{"formula": "Ru(0001) surface with a 1/4 ML p(2×2) oxygen adlayer in hcp hollow sites", "case": "surface Ru atom (bonded to 9 Ru, and to Cl of the adsorbate; 1.2 Å below the adsorbate-free surface's top heavy atom; one of 2 alike) beside intact adsorbed WCl5, surface coverage 0.99 nm⁻²", "xc": "PBEsol ΔSCF on r²SCAN+rVV10 geometries", "remark": "its lab check passed, but had no case like this", "Ru 3d5/2 BE (vs. EF, one-point calibration to experiment) [eV]": 279.71, "Ru 3d5/2 CLS relative to the substrate component [eV]": -0.29}